Simulation summary

TaTiW2 in P42/mmc by optB86b-vdW (remark: doubtful: it includes the strain energy of another functional's geometry) -> formation energy from the elements -0.01 eV atom⁻¹
trigonal O$_{6}$PPtTl in No. 149 by RPA@r2SCAN -> formation energy from the elements -1.18 eV atom⁻¹
orthorhombic GeMoSi$_{2}$Ti$_{4}$ in No. 44 by LDA (remark: doubtful: it includes the strain energy of another functional's geometry) -> formation energy from the elements -0.47 eV atom⁻¹
cubic AuBiSn in No. 216 by rVV10 -> formation energy from the elements -0.05 eV atom⁻¹